* ZrPdPtGe2 (space group I-4m2): PBEsol reflectance at 589 nm 51.68 %, refractive index at a wavelength of 589 nm 3.107, k (589 nm) 2.975, refractive index at a wavelength of 193 nm 1.915, k (193 nm) 2.112
* W6SnPb (space group Pm-3), 1 + 1 superlattice: SCAN reflectance at 589 nm 54.65 %, refractive index at a wavelength of 589 nm 4.579, k (589 nm) 3.043, refractive index at a wavelength of 193 nm 1.965, k (193 nm) 2.520
* SrAuAs (space group P6_3/mmc): PBEsol reflectance at 589 nm 49.69 %, refractive index at a wavelength of 589 nm 3.812, k (589 nm) 2.675, refractive index at a wavelength of 193 nm 1.532, k (193 nm) 1.594
* Ag5Pd5Sn2 (space group Pmmm), 1 + 1 superlattice: LAK reflectance at 589 nm 63.53 %, k (589 nm) 3.493, refractive index at a wavelength of 193 nm 1.151, k (193 nm) 1.486
* InAl2NAsP (space group Pc), 2 + 2 superlattice: r2SCAN reflectance at 589 nm 25.65 %, refractive index at a wavelength of 589 nm 3.028, k (589 nm) 0.256, refractive index at a wavelength of 193 nm 1.832, k (193 nm) 2.393
* BaSrAu2As2 (space group P-3m1), 1 + 1 superlattice: LDA reflectance at 589 nm 49.67 %, refractive index at a wavelength of 589 nm 3.829, k (589 nm) 2.667, refractive index at a wavelength of 193 nm 1.611, k (193 nm) 1.659
* Ti4Mn3Rh (space group P4/mmm): PBEsol reflectance at 589 nm 61.95 %, refractive index at a wavelength of 193 nm 0.751, k (193 nm) 2.549
* Zn2VSe2S2 (space group C2), 1 + 1 superlattice: optPBE-vdW reflectance at 589 nm 31.15 %, refractive index at a wavelength of 589 nm 3.423, k (589 nm) 0.570, refractive index at a wavelength of 193 nm 2.154, k (193 nm) 1.365
* Sr2MnZnO2SeS (space group P3m1), 2 + 2 superlattice: HSE06 reflectance at 589 nm 13.65 %, refractive index at a wavelength of 589 nm 2.172, k (589 nm) 0.004, refractive index at a wavelength of 193 nm 2.527, k (193 nm) 0.880
* Ir2SnGe (space group P-6m2), 1 + 1 superlattice: PBEsol reflectance at 589 nm 62.20 %, refractive index at a wavelength of 589 nm 2.023, k (589 nm) 3.502, refractive index at a wavelength of 193 nm 1.707, k (193 nm) 2.652
* Hf2Ga (space group I4/mcm): LAK reflectance at 589 nm 40.82 %, refractive index at a wavelength of 589 nm 2.652, k (589 nm) 2.142, refractive index at a wavelength of 193 nm 2.603, k (193 nm) 1.805
* Zr2FeZn (space group P4/mmm): LAK reflectance at 589 nm 46.32 %, refractive index at a wavelength of 589 nm 3.166, k (589 nm) 2.497, refractive index at a wavelength of 193 nm 1.413, k (193 nm) 2.297
* PtAg3 (space group Pm-3m): TM reflectance at 589 nm 60.44 %, refractive index at a wavelength of 589 nm 1.887, k (589 nm) 3.278, refractive index at a wavelength of 193 nm 1.172, k (193 nm) 1.315
* FeRuSi4 (space group P4/mmm), 1 + 1 superlattice: rMS-RPBEl reflectance at 589 nm 43.05 %, refractive index at a wavelength of 589 nm 3.942, k (589 nm) 1.807, refractive index at a wavelength of 193 nm 2.529, k (193 nm) 2.994
* BaAu2Ga2 (space group P4/nmm): PBEsol reflectance at 589 nm 66.95 %, refractive index at a wavelength of 589 nm 1.946, k (589 nm) 3.856, refractive index at a wavelength of 193 nm 1.026, k (193 nm) 1.858
* LiBSe2 (space group I-42d): HSE06+BSE reflectance at 589 nm 20.76 %, refractive index at a wavelength of 589 nm 2.674
* LaYAl2O6 (space group P4/mmm), 1 + 1 superlattice: G0W0+BSE reflectance at 589 nm 13.12 %, refractive index at a wavelength of 589 nm 2.136
* CdHgSn2Se2 (space group Pmma), 2 + 2 superlattice: SCAN reflectance at 589 nm 53.68 %, k (589 nm) 3.086, refractive index at a wavelength of 193 nm 0.764, k (193 nm) 1.577
* NbMnNi2 (space group I4/mmm): r2SCAN reflectance at 589 nm 56.10 %, refractive index at a wavelength of 589 nm 4.393, k (589 nm) 3.309, refractive index at a wavelength of 193 nm 0.858, k (193 nm) 2.285
* TaPdPtNi (space group P4/nmm), 1 + 1 superlattice: r2SCAN reflectance at 589 nm 55.35 %, refractive index at a wavelength of 589 nm 5.135, k (589 nm) 2.891, refractive index at a wavelength of 193 nm 1.344, k (193 nm) 2.219
* Ag2BiSb (space group Pmma), 1 + 1 superlattice: PBEsol (remark: doubtful) reflectance at 589 nm 72.57 %, refractive index at a wavelength of 589 nm 1.988, k (589 nm) 4.479
* MnPtSe2S2 (space group P2/m), 4 + 4 superlattice: rev-vdW-DF2 (remark: doubtful: the k-mesh, or the interpolation on it, may be too coarse) reflectance at 589 nm 50.14 %, refractive index at a wavelength of 589 nm 3.601, k (589 nm) 2.778
* Hg3ZnSe2Te2 (space group P3m1): TASK reflectance at 589 nm 26.50 %, refractive index at a wavelength of 589 nm 3.020, k (589 nm) 0.525, refractive index at a wavelength of 193 nm 2.349, k (193 nm) 0.934
* ZrPdPtSi2 (space group I-4m2): BEEF-vdW reflectance at 589 nm 51.41 %, refractive index at a wavelength of 589 nm 2.974, k (589 nm) 2.948, refractive index at a wavelength of 193 nm 1.830, k (193 nm) 2.138
* NbNi2 (space group Immm): PBEsol reflectance at 589 nm 57.42 %, refractive index at a wavelength of 589 nm 4.274, k (589 nm) 3.513, refractive index at a wavelength of 193 nm 0.927, k (193 nm) 2.368
* Ti3Nb3Si2 (space group Pmm2), 1 + 1 superlattice: TPSS reflectance at 589 nm 57.71 %, refractive index at a wavelength of 589 nm 3.682, k (589 nm) 3.592, refractive index at a wavelength of 193 nm 1.587, k (193 nm) 2.417
* CuAl2-type Ta2Ni (space group I4/mcm): PBEsol reflectance at 589 nm 61.06 %, refractive index at a wavelength of 589 nm 3.312, refractive index at a wavelength of 193 nm 1.469
* NiAs-type IrSn: WC reflectance at 589 nm 58.88 %, refractive index at a wavelength of 589 nm 2.071, k (589 nm) 3.274, refractive index at a wavelength of 193 nm 1.376, k (193 nm) 2.371
* IrGe (space group P6_3/mmc): WC reflectance at 589 nm 64.76 %, refractive index at a wavelength of 589 nm 1.907, k (589 nm) 3.632, refractive index at a wavelength of 193 nm 2.022, k (193 nm) 2.659
* Th2CuAgP2O2 (space group P-4m2): r2SCAN reflectance at 589 nm 43.06 %, refractive index at a wavelength of 589 nm 4.582, k (589 nm) 1.014, refractive index at a wavelength of 193 nm 2.154, k (193 nm) 1.647
* MgCdTe2 (space group Pmmm), 3 + 3 superlattice: r2SCAN reflectance at 589 nm 36.80 %, refractive index at a wavelength of 589 nm 4.027, k (589 nm) 0.465, refractive index at a wavelength of 193 nm 1.495, k (193 nm) 2.355
* Ag3Au3Sn2 (space group Pmn2_1), 2 + 2 superlattice: r2SCAN reflectance at 589 nm 74.99 %, refractive index at a wavelength of 589 nm 1.949, k (589 nm) 4.740, refractive index at a wavelength of 193 nm 1.115, k (193 nm) 1.667